Computed values

With r2SCAN meta-GGA, we obtain for the (110) surface of PtAuAgZn (space group P4mm) (6.1 Å film) an E$_{surf}$ of 1.32 J/m².

With r2SCAN meta-GGA, we obtain for the (110) surface of MgSbSe2Br (space group C2/m) (11.3 Å film) an E$_{surf}$ of 0.29 J/m².

With BEEF-vdW, we obtain for the (101) surface of FeRh$_4$ (space group I4/mmm) (7.9 Å film) (remark: not the ground state; doubtful: it includes the strain energy of another functional's geometry) an E$_{surf}$ of 2.29 J/m².

With PET-MAD-S 1.6 (machine-learned potential), we obtain for the (11$\bar{2}$0) surface of ordered SnS$_{0.2}$Te$_{0.8}$ (space group R$\bar{3}$m) (8.8 Å film) an E$_{surf}$ of 0.19 J/m².

Calculations on the (10$\bar{1}$0) surface of indium metal (space group P6$_3$/m) (10.1 Å film) with r2SCAN meta-GGA yield an E$_{surf}$ of 0.28 J/m². Experimentally, In (phase not stated) has a mean surface energy of 0.674 J/m² (high temperature, printed temperature unit doubtful).

With HISS, we obtain for the (110) surface of Hf5Rh4Cu (space group P4/mmm) (9.2 Å film) (remark: doubtful: it includes the strain energy of another functional's geometry) an E$_{surf}$ of 1.55 J/m².

With PET-OMat-S (machine-learned potential), we obtain for the (001) surface of TiCoNi$_2$Si$_2$ (space group P2$_1$/m) (13.9 Å film) an E$_{surf}$ of 2.40 J/m².

With r2SCAN meta-GGA, we obtain for the (100) surface of Nb$_2$Pd (space group I4/mcm) (6.3 Å film) an E$_{surf}$ of 2.03 J/m².

With HSE06 hybrid DFT, we obtain for the (101) surface of Zr4PdAg (space group P4/mmm) (12.6 Å film) (remark: doubtful: it includes the strain energy of another functional's geometry) an E$_{surf}$ of 1.99 J/m².

With MACE-MPA-0 (machine-learned potential), we obtain for the (010) surface of Ti$_4$CuSi$_4$ (space group C2/m) (7.2 Å film) an E$_{surf}$ of 2.14 J/m².

With HISS, we obtain for the (100) surface of Au$_4$In$_2$SnSb (space group I4/mmm) (5.6 Å film) (remark: doubtful: it includes the strain energy of another functional's geometry) an E$_{surf}$ of 0.43 J/m².

With MACE-MPA-0 (machine-learned potential), we obtain for the (11$\bar{2}$0) surface of LaRhCuZn (space group R3m) (4.3 Å film) an E$_{surf}$ of 0.96 J/m².

Calculations on the (110) surface of TaAu$_5$ (space group C2/m) (5.6 Å film) with r2SCAN+D3(BJ)-ATM (remark: doubtful: it includes the strain energy of another functional's geometry) yield an E$_{surf}$ of 1.39 J/m².

Calculations on the (001) surface of orthorhombic calcium zirconium trioxide (space group Pnma) (8.3 Å film) with MACE-MPA-0 (machine-learned potential) yield an E$_{surf}$ of 1.08 J/m².

With r2SCAN meta-GGA, we obtain for the (001) surface of WInO$_4$ (space group P2$_1$/c) (8.0 Å film) an E$_{surf}$ of 1.02 J/m².

With HSE06 hybrid DFT, we obtain for the (10-10) surface of La3PdSn3Ge2 (space group P-62m) (13.2 Å film) (remark: doubtful: it includes the strain energy of another functional's geometry) an E$_{surf}$ of 0.62 J/m².

Calculations on the (10-10) surface of Sc3MnAl3Si2 (space group P-62m) (17.1 Å film) with SevenNet-0 (machine-learned potential) (remark: not the ground state) yield an E$_{surf}$ of 1.40 J/m².

With MACE-MPA-0 (machine-learned potential), we obtain for the (100) surface of NbVB (space group I4/mmm) (4.9 Å film) an E$_{surf}$ of 2.87 J/m².

With DFT (PBEsol), we obtain for the (010) surface of SrAu$_2$SnSe$_4$ (space group I222) (7.9 Å film) an E$_{surf}$ of 0.29 J/m².

Calculations on the (100) surface of Mg$_2$IrSi$_2$ (space group P4/mbm) (9.3 Å film) with r2SCAN+SOC yield an E$_{surf}$ of 1.68 J/m².

With PET-OMAD-S (machine-learned potential), we obtain for the (100) surface of BaCuSn (space group P4/nmm) (4.7 Å film) an E$_{surf}$ of 0.57 J/m².

Calculations on the (110) surface of Pb5S4Se (space group I4/m) (13.3 Å film) with r2SCAN meta-GGA yield an E$_{surf}$ of 0.31 J/m².

Calculations on the (10$\bar{1}$0) surface of Y$_3$NiAl$_3$Ge$_2$ (space group P$\bar{6}$2m) (6.0 Å film) with r2SCAN meta-GGA yield an E$_{surf}$ of 1.23 J/m².

Calculations on the (11-20) surface of layered LiRhO2 (space group R-3m) (9.1 Å film) with DFT (PBEsol) yield an E$_{surf}$ of 2.14 J/m².